Simulation summary

[PBEsol, at 300 K with vibrations] cubic perovskite RbPaO3: volume at 300 K with vibrations by PBEsol = 16.67 Å³ per atom
[PBEsol, at 300 K with vibrations] LiLuCo2B8 (Amm2): volume at 300 K with vibrations by PBEsol = 8.61 Å³ per atom
[PBEsol, at 300 K with vibrations] TbRu2P2 (I4/mmm): volume at 300 K with vibrations by PBEsol = 15.42 Å³ per atom
[PBEsol, at 300 K with vibrations] TbLuW2C3 (Cm): volume at 300 K with vibrations by PBEsol = 14.20 Å³ per atom